Computed values

Task: estimate the r2SCAN result for the 11 O atoms (those within 4 Å of the defect) at an O vacancy (charge 0; the missing O was bonded to 3 In and 1 Ga; nearest metals In at 2.0 Å, In at 2.1 Å, In at 2.3 Å, Ga at 2.6 Å and In at 3.5 Å) in amorphous phase of In-Ga-Zn-O with 5:1:3 cation stoichiometry (remark: not checked against measurements; a learned potential made the glass; it may ionize in a larger cell).
Answer: mean initial-state ΔE_B(O 1s) relative to the same atoms with no defect -0.01 eV